When CsAgBr$_{2}$ (cesium silver bromide) (space group Cmcm) is calculated with r2SCAN+rVV10, the mean vibrational wavenumber of the Cs sublattice is 53 cm⁻¹, the mean vibrational wavenumber of the Ag sublattice is 69 cm⁻¹ and the mean vibrational wavenumber of the Br sublattice is 90 cm⁻¹. When Sc$_{3}$ZrO$_{6}$ (scandium zirconium oxide) (space group P2$_{1}$/m) is calculated with DFT-r2SCAN, the first moment of the normalized phonon density of states is 364 cm⁻¹, the Debye temperature from the mean lattice vibrational frequency is 698 K, the largest frequency gap in the phonon band structure is 0 cm⁻¹, the zero-point energy is 67.7 meV/atom and the specific heat at constant volume at 298 K is 0.593 J g⁻¹ K⁻¹. When Rb$_{6}$IBr$_{5}$ (space group C2/m) is calculated with r2SCAN+rVV10, the mean vibrational wavenumber of the Rb sublattice is 72 cm⁻¹, the mean vibrational wavenumber of the I sublattice is 61 cm⁻¹ and the mean vibrational wavenumber of the Br sublattice is 72 cm⁻¹. When RbAgZrSeS$_{2}$ (space group P2$_{1}$/m) is calculated with r2SCAN+rVV10, the mean vibrational wavenumber of the Rb sublattice is 76 cm⁻¹, the mean vibrational wavenumber of the Ag sublattice is 95 cm⁻¹, the mean vibrational wavenumber of the Zr sublattice is 153 cm⁻¹, the mean vibrational wavenumber of the Se sublattice is 137 cm⁻¹ and the mean vibrational wavenumber of the S sublattice is 240 cm⁻¹. When GdRh$_{3}$C (gadolinium rhodium carbide) (space group Pm$\bar{3}$m) is calculated with DFT-r2SCAN, the mean vibrational wavenumber of the Gd sublattice is 115 cm⁻¹, the mean vibrational wavenumber of the Rh sublattice is 134 cm⁻¹ and the mean vibrational wavenumber of the C sublattice is 445 cm⁻¹. We ran r2SCAN+U on Mg$_{3}$NiO$_{4}$ (magnesium nickel oxide) (space group Cmmm) and found that its mean vibrational wavenumber of the Mg sublattice is 351 cm⁻¹, its mean vibrational wavenumber of the Ni sublattice is 230 cm⁻¹ and its mean vibrational wavenumber of the O sublattice is 446 cm⁻¹. We ran r2SCAN+rVV10 on Mg(H$_{2}$SO$_{4}$)$_{2}$(HSO$_{4}$)$_{2}$ (space group P2$_{1}$/c) and found that its mean vibrational wavenumber of the Mg sublattice is 309 cm⁻¹, its mean vibrational wavenumber of the H sublattice is 1581 cm⁻¹, its mean vibrational wavenumber of the S sublattice is 683 cm⁻¹ and its mean vibrational wavenumber of the O sublattice is 520 cm⁻¹. We ran DFT-r2SCAN on BaF$_{3}$ (barium fluoride) (space group Pmmn) and found that its mean vibrational wavenumber of the Ba sublattice is 101 cm⁻¹ and its mean vibrational wavenumber of the F sublattice is 206 cm⁻¹. We ran r2SCAN+rVV10 on alpha-MgCl2 (space group R-3m) and found that its mean vibrational wavenumber of the Mg sublattice is 246 cm⁻¹ and its mean vibrational wavenumber of the Cl sublattice is 184 cm⁻¹. When Ca$_{2}$ZnO$_{3}$ (calcium zinc oxide) (space group Cmc2$_{1}$) is calculated with DFT-r2SCAN, the mean vibrational wavenumber of the Ca sublattice is 242 cm⁻¹, the mean vibrational wavenumber of the Zn sublattice is 176 cm⁻¹ and the mean vibrational wavenumber of the O sublattice is 380 cm⁻¹. We ran DFT-r2SCAN on CaBi$_{2}$SnO$_{8}$ (calcium bismuth tin oxide) (space group Cmmm) and found that its mean vibrational wavenumber of the Ca sublattice is 254 cm⁻¹, its mean vibrational wavenumber of the Bi sublattice is 149 cm⁻¹, its mean vibrational wavenumber of the Sn sublattice is 195 cm⁻¹ and its mean vibrational wavenumber of the O sublattice is 405 cm⁻¹. When NH$_{4}$I (space group P4/nmm) is calculated with r2SCAN+rVV10, the mean vibrational wavenumber of the N sublattice is 591 cm⁻¹, the mean vibrational wavenumber of the H sublattice is 1686 cm⁻¹ and the mean vibrational wavenumber of the I sublattice is 60 cm⁻¹. We ran DFT-r2SCAN on LaCeN$_{2}$ (lanthanum cerium nitride) (space group R$\bar{3}$m) and found that its mean vibrational wavenumber of the La sublattice is 124 cm⁻¹, its mean vibrational wavenumber of the Ce sublattice is 134 cm⁻¹ and its mean vibrational wavenumber of the N sublattice is 275 cm⁻¹. We ran DFT-r2SCAN on CuPtF$_{6}$ (copper platinum fluoride) (space group P$\bar{1}$) and found that its mean vibrational wavenumber of the Cu sublattice is 209 cm⁻¹, its mean vibrational wavenumber of the Pt sublattice is 193 cm⁻¹ and its mean vibrational wavenumber of the F sublattice is 332 cm⁻¹. We ran DFT-r2SCAN on CoAl$_{2}$Cr$_{3}$S$_{8}$ (cobalt aluminum chromium sulfide) (space group R3m) and found that its mean vibrational wavenumber of the Co sublattice is 165 cm⁻¹, its mean vibrational wavenumber of the Al sublattice is 296 cm⁻¹, its mean vibrational wavenumber of the Cr sublattice is 237 cm⁻¹ and its mean vibrational wavenumber of the S sublattice is 277 cm⁻¹. We ran DFT-r2SCAN on LaPd$_{2}$Ge$_{2}$ (lanthanum palladium germanide) (space group I4/mmm) and found that its mean vibrational wavenumber of the La sublattice is 99 cm⁻¹, its mean vibrational wavenumber of the Pd sublattice is 102 cm⁻¹ and its mean vibrational wavenumber of the Ge sublattice is 160 cm⁻¹. We ran DFT-r2SCAN on ZnBeSe$_{2}$ (zinc beryllium selenide) (space group Pmn2$_{1}$) and found that its mean vibrational wavenumber of the Zn sublattice is 154 cm⁻¹, its mean vibrational wavenumber of the Be sublattice is 447 cm⁻¹ and its mean vibrational wavenumber of the Se sublattice is 167 cm⁻¹. When TaCo2B4 (space group Immm) is calculated with DFT-r2SCAN, the mean vibrational wavenumber of the Ta sublattice is 184 cm⁻¹, the mean vibrational wavenumber of the Co sublattice is 243 cm⁻¹ and the mean vibrational wavenumber of the B sublattice is 613 cm⁻¹. We ran DFT-r2SCAN on Hg$_{3}$OCl$_{4}$ (space group P2$_{1}$3) and found that its mean vibrational wavenumber of the Hg sublattice is 78 cm⁻¹, its mean vibrational wavenumber of the O sublattice is 426 cm⁻¹ and its mean vibrational wavenumber of the Cl sublattice is 149 cm⁻¹. When Ba3AlN3 (space group P63/m) is calculated with DFT-r2SCAN, the mean vibrational wavenumber of the Ba sublattice is 92 cm⁻¹, the mean vibrational wavenumber of the Al sublattice is 395 cm⁻¹ and the mean vibrational wavenumber of the N sublattice is 366 cm⁻¹. We ran r2SCAN+U+rVV10 on Rb$_{3}$CrCl$_{6}$ (rubidium chromium chloride) (space group R$\bar{3}$c) and found that its mean vibrational wavenumber of the Rb sublattice is 76 cm⁻¹, its mean vibrational wavenumber of the Cr sublattice is 242 cm⁻¹ and its mean vibrational wavenumber of the Cl sublattice is 163 cm⁻¹. When β-ZrNCl is calculated with r2SCAN+rVV10, the mean vibrational wavenumber of the Zr sublattice is 221 cm⁻¹, the mean vibrational wavenumber of the N sublattice is 556 cm⁻¹ and the mean vibrational wavenumber of the Cl sublattice is 191 cm⁻¹. We ran DFT-r2SCAN on NdCrOS$_{2}$ (space group C2/m) and found that its mean vibrational wavenumber of the Nd sublattice is 131 cm⁻¹, its mean vibrational wavenumber of the Cr sublattice is 238 cm⁻¹, its mean vibrational wavenumber of the O sublattice is 431 cm⁻¹ and its mean vibrational wavenumber of the S sublattice is 255 cm⁻¹. When SrNiGe$_{2}$ (strontium nickel germanide) (space group Cmcm) is calculated with DFT-r2SCAN, the mean vibrational wavenumber of the Sr sublattice is 127 cm⁻¹, the mean vibrational wavenumber of the Ni sublattice is 168 cm⁻¹ and the mean vibrational wavenumber of the Ge sublattice is 146 cm⁻¹. We ran r2SCAN+rVV10 on HgC4N2H4Cl2 (space group Imma) and found that its mean vibrational wavenumber of the Hg sublattice is 67 cm⁻¹, its mean vibrational wavenumber of the C sublattice is 841 cm⁻¹, its mean vibrational wavenumber of the N sublattice is 711 cm⁻¹, its mean vibrational wavenumber of the H sublattice is 1657 cm⁻¹ and its mean vibrational wavenumber of the Cl sublattice is 137 cm⁻¹. We ran DFT-r2SCAN on Ti$_{3}$Nb$_{2}$C$_{4}$ (titanium niobium carbide) (space group C2/m) and found that its mean vibrational wavenumber of the Ti sublattice is 298 cm⁻¹, its mean vibrational wavenumber of the Nb sublattice is 216 cm⁻¹ and its mean vibrational wavenumber of the C sublattice is 592 cm⁻¹. When CaB4O7 (space group Pmn21) is calculated with DFT-r2SCAN, the mean vibrational wavenumber of the Ca sublattice is 163 cm⁻¹, the mean vibrational wavenumber of the B sublattice is 860 cm⁻¹ and the mean vibrational wavenumber of the O sublattice is 609 cm⁻¹. We ran DFT-r2SCAN on TlClO$_{4}$ (space group Pnma) and found that its mean vibrational wavenumber of the Tl sublattice is 41 cm⁻¹, its mean vibrational wavenumber of the Cl sublattice is 634 cm⁻¹ and its mean vibrational wavenumber of the O sublattice is 462 cm⁻¹. When CuS$_{2}$O$_{6}$F$_{2}$ (space group P$\bar{1}$) is calculated with r2SCAN+rVV10, the mean vibrational wavenumber of the Cu sublattice is 193 cm⁻¹, the mean vibrational wavenumber of the S sublattice is 684 cm⁻¹, the mean vibrational wavenumber of the O sublattice is 525 cm⁻¹ and the mean vibrational wavenumber of the F sublattice is 359 cm⁻¹. We ran r2SCAN+rVV10 on InAlS$_{2}$ (indium aluminum sulfide) (space group C2/m) and found that its first moment of the normalized phonon density of states is 230 cm⁻¹, its Debye temperature from the mean lattice vibrational frequency is 441 K, its largest frequency gap in the phonon band structure is 22 cm⁻¹, its zero-point energy is 42.7 meV/atom and its specific heat at constant volume at 298 K is 0.425 J g⁻¹ K⁻¹. We ran DFT-r2SCAN on Ti$_{3}$Zn$_{3}$C (titanium zinc carbide) (space group Fd$\bar{3}$m) and found that its mean vibrational wavenumber of the Ti sublattice is 227 cm⁻¹, its mean vibrational wavenumber of the Zn sublattice is 170 cm⁻¹ and its mean vibrational wavenumber of the C sublattice is 532 cm⁻¹. When BaPb$_{2}$(CO$_{3}$)$_{2}$F$_{2}$ (space group R$\bar{3}$m) is calculated with r2SCAN+rVV10, the mean vibrational wavenumber of the Ba sublattice is 85 cm⁻¹, the mean vibrational wavenumber of the Pb sublattice is 83 cm⁻¹, the mean vibrational wavenumber of the C sublattice is 996 cm⁻¹, the mean vibrational wavenumber of the O sublattice is 487 cm⁻¹ and the mean vibrational wavenumber of the F sublattice is 213 cm⁻¹.